Simulation summary

Task: estimate the r2SCAN+U result for the (110) face of Sr$_3$Ti$_2$VO$_9$ (C2/m, #12) (terminated by a half-occupied layer of O over SrVO and, on the other side, terminated by a half-occupied layer of O over SrTiO).
Answer: mean surface energy γ 1.14 J/m², filled surface-state position with respect to the VB maximum 0.50 eV and average tensile surface stress (τ$_{11}$ + τ$_{22}$)/2 0.3 N/m

Q: What does r2SCAN give for the (100) surface of Pt2Ge3 (Pnma) (ending in Pt over Ge, Ge and Pt and, on the other side, ending in Ge over Ge and Pt)?
A: The mean surface energy γ is 1.38 J/m² and the average tensile surface stress (τ$_{11}$ + τ$_{22}$)/2 is 0.4 N/m.

Q: What does r2SCAN give for the (100) face of Ba$_3$Au$_2$In$_4$ (C2/m, #12) (terminated by Au over In and, on the other side, terminated by Ba over 2 In)?
A: The mean surface energy γ is 0.62 J/m² and the average tensile surface stress (τ$_{11}$ + τ$_{22}$)/2 is -0.1 N/m.

Q: What does r2SCAN give for the (20$\bar{1}$) face of BeSnAsP (Cc, #9) (terminated by P over Sn and, on the other side, terminated by As over Be)?
A: The mean surface energy γ is 0.91 J/m², the depth of empty surface states below the conduction band minimum is 0.52 eV and the average tensile surface stress (τ$_{11}$ + τ$_{22}$)/2 is 0.5 N/m.

Q: What does r2SCAN+rVV10 give for the (10$\bar{1}$1) face of Pb$_2$Bi$_2$Te$_5$ (P$\bar{3}$m1, #164) (terminated by Te over Te, Pb, Bi, Pb, Te and Te and, on the other side, terminated by Te over Bi and Te)?
A: The mean surface energy γ is 0.51 J/m² and the average tensile surface stress (τ$_{11}$ + τ$_{22}$)/2 is 0.5 N/m.

Task: estimate the r2SCAN result for the (101) face of ZrNi$_2$P$_2$ (I4/mmm, #139) (terminated by Ni over P and, on the other side, terminated by Zr over Ni).
Answer: mean surface energy γ 1.24 J/m² and average tensile surface stress (τ$_{11}$ + τ$_{22}$)/2 1.2 N/m

Q: What does r2SCAN give for the (0001) surface of Ti5Al2C3 (R-3m) (ending in Ti over C and, on the other side, ending in Al over Ti and C)?
A: The mean surface energy γ is 2.10 J/m² and the average tensile surface stress (τ$_{11}$ + τ$_{22}$)/2 is 1.3 N/m.

Task: estimate the r2SCAN+rVV10 result for the (001) face of C$_{16}$H$_{26}$Cu$_2$N$_4$O$_{12}$ (P$\bar{1}$, #2) (terminated by H (out of H$_2$O) over CN and CH$_3$ and, on the other side, terminated by H over H, H, C, O, HO (out of H$_2$O) and C$_2$H).
Answer: mean surface energy γ 0.23 J/m² and average tensile surface stress (τ$_{11}$ + τ$_{22}$)/2 0.2 N/m

Q: What does r2SCAN+rVV10 give for the (211) face of La$_3$Se$_4$ (I$\bar{4}$3d, #220) (terminated by Se over Se and La and, on the other side, terminated by Se over La)?
A: The mean surface energy γ is 0.80 J/m² and the average tensile surface stress (τ$_{11}$ + τ$_{22}$)/2 is 0.7 N/m.

Task: estimate the r2SCAN result for the (001) surface of Y2HfIr3 (P4/mmm) (ending in half a plane of Y over Ir).
Answer: mean surface energy γ 1.78 J/m² and average tensile surface stress (τ$_{11}$ + τ$_{22}$)/2 3.5 N/m

Task: estimate the r2SCAN result for the (111) face of PrNi$_4$Cd (F$\bar{4}$3m, #216) (terminated by a half-occupied layer of Cd over Ni and, on the other side, terminated by a half-occupied layer of Cd over 3 Ni).
Answer: mean surface energy γ 1.62 J/m² and average tensile surface stress (τ$_{11}$ + τ$_{22}$)/2 1.4 N/m

Task: estimate the r2SCAN result for the (0001) face of Hf$_2$PtAl$_3$ (R$\bar{3}$m, #166) (terminated by 3 Al over Hf and, on the other side, terminated by Hf over Pt).
Answer: mean surface energy γ 2.06 J/m² and average tensile surface stress (τ$_{11}$ + τ$_{22}$)/2 2.2 N/m

Task: estimate the r2SCAN result for the (0001) face of YNi$_2$Al$_3$ (P6/mmm, #191) (terminated by Y$_2$Al$_6$ over YNi$_6$Al$_3$ and, on the other side, terminated by YNi$_6$Al$_3$ over Y$_2$Al$_6$).
Answer: mean surface energy γ 1.80 J/m² and average tensile surface stress (τ$_{11}$ + τ$_{22}$)/2 2.0 N/m

Task: estimate the r2SCAN result for the (111) face of ScTiFe$_4$ (F$\bar{4}$3m, #216) (terminated by Sc over 3 Fe and, on the other side, terminated by Fe over Ti).
Answer: mean surface energy γ 2.53 J/m² and average tensile surface stress (τ$_{11}$ + τ$_{22}$)/2 2.3 N/m

Q: What does r2SCAN give for the (100) face of Co$_5$Ni$_2$ (C2/m, #12) (terminated by Co over Ni, Co and Co and, on the other side, terminated by Ni over Co and Co)?
A: The mean surface energy γ is 2.76 J/m² and the average tensile surface stress (τ$_{11}$ + τ$_{22}$)/2 is 2.1 N/m.

Task: estimate the r2SCAN result for the (110) surface of Sm9Ga4 (I4/m) (ending in Sm over Sm and Ga and, on the other side, ending in Ga over Sm and Sm).
Answer: mean surface energy γ 1.13 J/m² and average tensile surface stress (τ$_{11}$ + τ$_{22}$)/2 1.2 N/m

Q: What does r2SCAN give for the (100) face of Sr$_4$ZrTi$_3$O$_{12}$ (P4/mmm, #123) (terminated by Sr$_4$O$_4$ over ZrTi$_3$O$_8$ and, on the other side, terminated by ZrTi$_3$O$_8$ over Sr$_4$O$_4$)?
A: The mean surface energy γ is 1.11 J/m², the filled surface-state position with respect to the VB maximum is 1.00 eV and the average tensile surface stress (τ$_{11}$ + τ$_{22}$)/2 is 2.0 N/m.

Q: What does r2SCAN give for the (100) surface of Ca2Pt2Ga3Sn (Cm) (ending in Ca over Sn and, on the other side, ending in Ca over Ga)?
A: The mean surface energy γ is 0.82 J/m² and the average tensile surface stress (τ$_{11}$ + τ$_{22}$)/2 is 0.5 N/m.

Task: estimate the r2SCAN result for the (210) face of cubic perovskite SrNbO$_3$ (Pm$\bar{3}$m, #221) (terminated by a half-occupied layer of NbO$_2$ over SrO).
Answer: mean surface energy γ 1.49 J/m² and average tensile surface stress (τ$_{11}$ + τ$_{22}$)/2 0.9 N/m

Task: estimate the r2SCAN result for the (110) face of Fe$_5$Ni$_3$ (Cmmm, #65) (terminated by 2 Fe over Ni and, on the other side, terminated by Ni over Fe).
Answer: mean surface energy γ 2.48 J/m² and average tensile surface stress (τ$_{11}$ + τ$_{22}$)/2 1.6 N/m

Q: What does r2SCAN give for the (110) surface of Dy2MgGe2 (P4/mbm) (ending in 2 Mg over Dy and, on the other side, ending in Dy over Ge)?
A: The mean surface energy γ is 1.49 J/m² and the average tensile surface stress (τ$_{11}$ + τ$_{22}$)/2 is 0.9 N/m.

Task: estimate the r2SCAN result for the (10$\bar{1}$1) face of Mg$_2$NiCu$_3$ (R$\bar{3}$m, #166) (terminated by a half-occupied layer of Mg over Cu and, on the other side, terminated by a half-occupied layer of Mg over NiCu$_2$).
Answer: mean surface energy γ 1.53 J/m² and average tensile surface stress (τ$_{11}$ + τ$_{22}$)/2 0.9 N/m

Task: estimate the r2SCAN result for the (001) surface of Co2RhPt (P4/mmm) (ending in RhPt over 2 Co and, on the other side, ending in 2 Co over RhPt).
Answer: mean surface energy γ 2.30 J/m² and average tensile surface stress (τ$_{11}$ + τ$_{22}$)/2 1.5 N/m

Task: estimate the r2SCAN result for the (101) surface of SrGa4 (I4/mmm) (ending in Sr over Ga and, on the other side, ending in Ga over Ga and Ga).
Answer: mean surface energy γ 0.87 J/m² and average tensile surface stress (τ$_{11}$ + τ$_{22}$)/2 1.2 N/m